Calculated properties

We ran DFT (PBEsol) on TaNbAs<sub>2</sub> (Pc) and found that its bulk elastic modulus is 184 GPa. We ran r2SCAN+D3(BJ)-ATM on a free-standing 2D crystal of Sn<sub>2</sub>PtS<sub>6</sub> (C2/m) (1 layer) and found that its calculated band gap is 1.75 eV. We ran hybrid DFT (HSE06) on a neutral Pd vacancy in Sr2PdAg3Sb4 (P-4m2) (40-atom cell, from the pure elements) (remark: doubtful: it includes the strain energy of another functional's geometry) and found that its defect formation enthalpy ΔH<sub>f</sub> is 1.43 eV. We ran HISS on neutral interstitial copper in Hf<sub>4</sub>TaSe<sub>10</sub> (C2/m) (30-atom cell) (remark: doubtful: the cells may differ in a second way, such as a distortion that only some of them made, so their differences needn't come from the stated change) and found that its average DOS within approximately ±0.4 eV of the Fermi level is 0.132 states/eV per atom.